Computed values

DFT-r2SCAN predicts that an In atom (bonded to 5 O; 3.17 Å from the defect) at an O vacancy holding one H (charge -1; as H on metal; the missing O was bonded to 1 In, 1 Ga and 1 Zn; nearest metals Zn at 2.0 Å, In at 2.1 Å, Ga at 2.2 Å, Ga at 2.6 Å and Ga at 2.9 Å) in amorphous InGaZnO4 (remark: not checked against measurements; a learned potential made the glass; it may ionize in a larger cell; metals trap two of the electrons, and in HSE06 such forms are almost never as stable as charge +1; without the cell's charged background, about 0.2 eV higher per unit of positive charge; with the core hole its sign may differ) has an initial-state In 1s core-level shift (CLS) from the mean In binding energy in the defect-free film of -0.24 eV and an In 1s binding energy shift in the initial-state approximation, relative to the same atom without the defect of -0.01 eV.